formula & space group & case & method & remark & result \\
\hline
SnTiS$_{4}$ & No. 74 & [010] axis strained by +1%, remaining dimensions unchanged & DFT (PBE) & - & energy relative to the unstrained structure 0.377 meV per atom; axial stress under uniaxial loading (tensile positive) 0.691 GPa \\
Hg$_{3}$Cd$_{5}$S$_{7}$Se & No. 160 & +3% [0001] uniaxial strain & DFT (PBE) & - & energy relative to the unstrained structure 4.754 meV per atom; axial stress under uniaxial loading (tensile positive) 1.936 GPa \\
GaInSb$_{2}$ & No. 156 & (0001) plane strained biaxially by -2% & CHGNet 0.3.0 (machine-learned potential) & - & energy relative to the unstrained structure 2.695 meV per atom; mean in-plane stress σ$_{∥}$ (positive = tensile) -0.684 GPa \\
Si$_{3}$GeO$_{8}$ & No. 148 & (0001) plane strained biaxially by -1.5% & rigid-ion Morse (force field) & - & energy relative to the unstrained structure 3.723 meV per atom; mean in-plane stress σ$_{∥}$ (positive = tensile) -4.872 GPa \\
AuPd$_{6}$Fe & No. 123 & +1.5% (110) biaxial strain, out-of-plane dimension fixed & MACE-MPA-0 (machine-learned potential) & - & energy relative to the unstrained structure 7.360 meV per atom; mean in-plane stress σ$_{∥}$ (positive = tensile) 4.893 GPa \\
Ba2BiTaO6 & Pmm2 & +3% uniaxial strain along [001] & DFT (PBE) & - & energy relative to the unstrained structure 1.751 meV per atom; axial stress under uniaxial loading (tensile positive) 1.081 GPa \\
ZnCd$_{7}$S$_{8}$ & No. 156 & +1.6% (11$\bar{2}$0) biaxial strain, out-of-plane dimension fixed & PET-OMat-S (machine-learned potential) & - & energy relative to the unstrained structure 4.837 meV per atom; mean in-plane stress σ$_{∥}$ (positive = tensile) 1.849 GPa \\
SiO2 & P6222 & +2.4% biaxial strain in the (0001) plane, other dimensions held & non-SCC DFTB (tight binding) & - & energy relative to the unstrained structure 13.93 meV per atom; mean in-plane stress σ$_{∥}$ (positive = tensile) 6.912 GPa \\
indium antimonide & - & +1% [111] uniaxial strain & PET-MAD-S 1.6 (machine-learned potential) & - & energy relative to the unstrained structure 0.859 meV per atom; axial stress under uniaxial loading (tensile positive) 0.741 GPa \\
NbW$_{7}$ & No. 115 & [100] axis strained by +1.6%, remaining dimensions unchanged & PET-OMat-S (machine-learned potential) & - & energy relative to the unstrained structure 6.628 meV per atom; axial stress under uniaxial loading (tensile positive) 7.591 GPa \\
ZrTiS3Se & P3m1 & +5.4% shear strain between [1-100] and [0001] & r2SCAN+D3(BJ) & - & energy relative to the unstrained structure 2.670 meV per atom; shear stress 0.758 GPa \\
Co$_{7}$Ta$_{6}$ μ phase & - & +6.75% shear deformation between [11$\bar{2}$0] and [1$\bar{1}$00] & MACE-MPA-0 (machine-learned potential) & - & energy relative to the unstrained structure 16.09 meV per atom; shear stress 5.619 GPa \\
Zn$_{3}$Cd$_{2}$S$_{3}$Se$_{2}$ & No. 160 & -3% [0001] uniaxial strain & MACE-MPA-0+D3(BJ) (machine-learned potential) & - & energy relative to the unstrained structure 5.769 meV per atom; axial stress under uniaxial loading (tensile positive) -2.590 GPa \\
BST50 & No. 123 & (100) plane strained biaxially by -1.2% & CHGNet 0.3.0 (machine-learned potential) & - & energy relative to the unstrained structure 3.336 meV per atom; mean in-plane stress σ$_{∥}$ (positive = tensile) -3.529 GPa \\
AlInSb$_{2}$ & No. 156 & +1% (0001) biaxial strain, out-of-plane dimension fixed & DFT (PBEsol) & - & energy relative to the unstrained structure 2.250 meV per atom; mean in-plane stress σ$_{∥}$ (positive = tensile) 1.113 GPa \\
SnCdCu$_{2}$O$_{4}$ & No. 12 & (001) plane strained biaxially by +1% & PET-MAD-S 1.6 (machine-learned potential) & - & energy relative to the unstrained structure 2.087 meV per atom; mean in-plane stress σ$_{∥}$ (positive = tensile) 2.355 GPa \\
gallium nitride & - & (11$\bar{2}$0) plane strained biaxially by +1.2% & PET-MAD-S 1.6+D3(BJ) (machine-learned potential) & - & energy relative to the unstrained structure 4.016 meV per atom; mean in-plane stress σ$_{∥}$ (positive = tensile) 4.677 GPa \\
Zn$_{5}$Mg$_{3}$O$_{8}$ & No. 6 & +2.25% shear deformation between [001] and [010] & rigid-ion Morse (force field) & - & energy relative to the unstrained structure 0.691 meV per atom; shear stress 0.840 GPa \\
In$_{2}$Sc$_{3}$N$_{5}$ & No. 166 & [0001] axis strained by -3.6%, remaining dimensions unchanged & PET-OMat-S+D3(BJ) (machine-learned potential) & - & energy relative to the unstrained structure 17.00 meV per atom; axial stress under uniaxial loading (tensile positive) -13.22 GPa \\
SnTiBa$_{2}$O$_{6}$ & No. 38 & +1.6% [001] uniaxial strain & PBEsol+U & - & energy relative to the unstrained structure 2.186 meV per atom; axial stress under uniaxial loading (tensile positive) 3.175 GPa \\
Hf$_{2}$ZrBa$_{3}$O$_{9}$ & No. 123 & +3% [001] uniaxial strain & DFT (LDA) & - & energy relative to the unstrained structure 11.58 meV per atom; axial stress under uniaxial loading (tensile positive) 8.673 GPa \\
HfZrO4 & P-4m2 & +2.4% shear strain between [001] and [110] & AM05 & - & energy relative to the unstrained structure 0.495 meV per atom; shear stress 0.501 GPa \\
fluorite-type platinum dialuminide & No. 225 & (001) plane strained biaxially by +2% & MEAM (force field) & - & energy relative to the unstrained structure -3.971 meV per atom; mean in-plane stress σ$_{∥}$ (positive = tensile) -0.597 GPa \\
TiWO$_{4}$ & No. 113 & (001) plane strained biaxially by +3% & DFT (PBEsol) & - & energy relative to the unstrained structure 22.73 meV per atom; mean in-plane stress σ$_{∥}$ (positive = tensile) 11.38 GPa \\
Ti$_{12}$BCSi$_{4}$ & No. 189 & (0001) plane strained biaxially by -1.6% & SevenNet-l3i5 (machine-learned potential) & - & energy relative to the unstrained structure 5.800 meV per atom; mean in-plane stress σ$_{∥}$ (positive = tensile) -4.043 GPa \\
InCu$_{2}$ScO$_{4}$ & No. 12 & (010) plane strained biaxially by -3% & SevenNet-l3i5 (machine-learned potential) & - & energy relative to the unstrained structure 21.13 meV per atom; mean in-plane stress σ$_{∥}$ (positive = tensile) -8.412 GPa \\
Al$_{2}$Nb$_{8}$C$_{3}$N$_{3}$ & No. 164 & [0001] axis strained by +2.25%, remaining dimensions unchanged & MACE-MPA-0 (machine-learned potential) & - & energy relative to the unstrained structure 6.342 meV per atom; axial stress under uniaxial loading (tensile positive) 6.794 GPa \\
B2 NiAl & Pm-3m & -3% biaxial strain in the (110) plane, other dimensions held & PET-MAD-S 1.6 (machine-learned potential) & - & energy relative to the unstrained structure 26.55 meV per atom; mean in-plane stress σ$_{∥}$ (positive = tensile) -13.21 GPa \\
B31 nickel monosilicide & - & +1.5% shear deformation between [010] and [100] & PET-OMat-S (machine-learned potential) & doubtful: it relaxed to a cell whose proportions differ from the given one's by over 8% & energy relative to the unstrained structure 1.005 meV per atom; shear stress 1.757 GPa \\
Ge$_{3}$Si & No. 160 & +2.4% shear deformation between [0001] and [11$\bar{2}$0] & revTPSS & - & energy relative to the unstrained structure 1.863 meV per atom; shear stress 1.113 GPa \\
AlAgSeS & No. 24 & (001) plane strained biaxially by -3% & DFT (PBE) & - & energy relative to the unstrained structure 7.932 meV per atom; mean in-plane stress σ$_{∥}$ (positive = tensile) -1.841 GPa \\
Si$_{2}$GeO$_{6}$ & No. 21 & (001) plane strained biaxially by +3% & SevenNet-0+D3(BJ) (machine-learned potential) & - & energy relative to the unstrained structure 9.108 meV per atom; mean in-plane stress σ$_{∥}$ (positive = tensile) 3.294 GPa \\